DFT results

Q: What does B3LYP-D4/C-PCM with no outer waters give for [PtCl(OH)3(H2O)2](aq) (octahedrally coordinated, singlet spin state)?
A: The bond length d(Pt-Cl) is 2.374 angstrom, the shortest platinum–hydroxide bond length is 1.960 angstrom, the length of the longest platinum–hydroxide bond is 1.993 angstrom and the Pt–O distance to the aqua ligand is 2.114 angstrom.